Calculated properties

Compound, Symmetry, Case, Theory, Remark, Result
PSF3 (thiophosphoryl fluoride), Pmn21, under 0.5 GPa pressure, HSE06+D3, doubtful: two programs disagree under rVV10, length of lattice vector a 6.654 Å; unit cell dimension c 4.756 Å; volume change -5.953 %
Ti2WTaC4, Pmm2, -, r²SCAN, -, E_f -0.23 eV/atom